DFT results

cubic Ir2La (space group Fd-3m) / PW91 (remark: doubtful) / density of electronic states g(E) within roughly 0.2 eV on either side of the Fermi level 0.511 states/eV per atom